{"formula": "Rb3As5O9", "sg": "P31m", "xc": "MACE-MPA-0 (machine-learned potential)", "lowest optical phonon at the zone centre (negative if imaginary) [cm⁻¹]": 13.44}
{"formula": "W4Mo3", "sg": "C2/m", "xc": "PET-OMat-S (machine-learned potential)", "lowest optical phonon at the zone centre (negative if imaginary) [cm⁻¹]": 143.3}